Simulation summary

[PBEsol + non-self-consistent spin-orbit coupling on rescaled r²SCAN geometries] AlOs [Pm3̄m], unsupported 1.91-nm-thick nanosheet with (110) faces, made, 9 atomic layers thick, [11̄0] transport direction, T = 300 K (remark: not checked against measurements): ballistic conductance per width (Fermi level shifted by -0.2 eV) = 21.7 G₀/nm, ballistic conductance per width (Fermi level shifted by -0.1 eV) = 20.7 G₀/nm, ballistic conductance per width (Fermi level shifted by +0.1 eV) = 19.6 G₀/nm, ballistic conductance per width (Fermi level shifted by +0.2 eV) = 18.6 G₀/nm
[PBEsol on rescaled r²SCAN geometries] W₂N [I4₁/amd], unsupported 0.21-nm-thick nanosheet with (100) faces, made, 1 atom thick, at 300 K, current in the [001] direction (remark: not checked against measurements): ballistic conductance per width = 2.71 G₀/nm, ballistic conductance per cross-sectional area = 0.980 ×10¹⁵ S/m², ratio to the bulk's ballistic conductance per area = 1.32, ratio to the bulk's conductivity (at the same constant relaxation time) = 1.08, share of the ballistic conductance in the better-conducting spin channel = 50 %
[RPBE on rescaled r²SCAN geometries] Al₃Cu₂ [P3̄m1], unsupported 1.23-nm-thick nanosheet with (112̄0) faces, made, 6 atomic layers thick, [0001] transport direction, T = 300 K (remark: not checked against measurements): ballistic conductance per width = 8.47 G₀/nm, ballistic conductance per cross-sectional area = 0.524 ×10¹⁵ S/m², ratio to the bulk's ballistic conductance per area = 0.854, ratio to the bulk's conductivity (at the same constant relaxation time) = 0.714
[PBEsol + non-self-consistent spin-orbit coupling on rescaled r²SCAN geometries] AlMo₃ [Pm3̄n], unsupported 1.42-nm-thick nanosheet with (100) faces, made, 11 atomic planes, Al/Mo termination top and bottom, 300 K, I ∥ less conductive in-plane <100> axis (remark: not checked against measurements): ballistic conductance per width (Fermi level shifted by -0.2 eV) = 9.30 G₀/nm, ballistic conductance per width (Fermi level shifted by -0.1 eV) = 9.98 G₀/nm, ballistic conductance per width (Fermi level shifted by +0.1 eV) = 10.2 G₀/nm, ballistic conductance per width (Fermi level shifted by +0.2 eV) = 11.3 G₀/nm
[PBEsol on rescaled r²SCAN geometries] MoP [P6̄m2], unsupported 1.13-nm-thick nanosheet with (112̄0) faces, made, 7 layers of atoms, upper face decorated with ordered oxygen adatoms (5.6 nm⁻²), J ∥ [0001], T = 300 K (remark: not checked against measurements; functionals differ widely on its moments): ballistic conductance per width = 6.31 G₀/nm, ballistic conductance per cross-sectional area = 0.435 ×10¹⁵ S/m², ratio to the bulk's ballistic conductance per area = 0.573, ratio to the bulk's conductivity (at the same constant relaxation time) = 0.302
[r2SCAN meta-GGA] IrAl₃ [P6₃/mmc], unsupported 0.46-nm-thick nanosheet with (101̄0) faces, made, thickness 4 atomic layers, two Al-terminated surfaces, T = 300 K, I ∥ [0001] (remark: not checked against measurements; partly reconstructed from the ideal cut): ballistic conductance per width (Fermi level shifted by -0.2 eV) = 2.63 G₀/nm, ballistic conductance per width (Fermi level shifted by -0.1 eV) = 2.98 G₀/nm, ballistic conductance per width (Fermi level shifted by +0.1 eV) = 4.33 G₀/nm, ballistic conductance per width (Fermi level shifted by +0.2 eV) = 4.11 G₀/nm
[RPBE on rescaled r²SCAN geometries] CoSi [P2₁3], unsupported 1.75-nm-thick nanosheet with (100) faces, made, 32 at. layers, each face Co/Si-term. and cut 0.87 Å above next Co/Si layer, ordered F(ads) on top face, 5.2 at./nm², T = 300 K, I ∥ lower-conductance in-plane <100> (remark: not checked against measurements; functionals differ widely on its moments): ballistic conductance per width (Fermi level shifted by -0.2 eV) = 5.29 G₀/nm, ballistic conductance per width (Fermi level shifted by -0.1 eV) = 4.29 G₀/nm, ballistic conductance per width (Fermi level shifted by +0.1 eV) = 3.55 G₀/nm, ballistic conductance per width (Fermi level shifted by +0.2 eV) = 3.82 G₀/nm
[r2SCAN meta-GGA] MoSi2 [I4/mmm], free-standing 2.94 nm thick (110) film, 13 atomic layers, with 5.6 F atoms/nm² adsorbed in an ordered layer on the top face, 300 K, current along [1-1-1] (remark: not checked against measurements): ballistic conductance per width = 7.16 G₀/nm, ballistic conductance per cross-sectional area = 0.188 ×10¹⁵ S/m², ratio to the bulk's ballistic conductance per area = 1.39, ratio to the bulk's conductivity (at the same constant relaxation time) = 0.885, ratio to the clean film's ballistic conductance (along the same crystal direction) = 0.887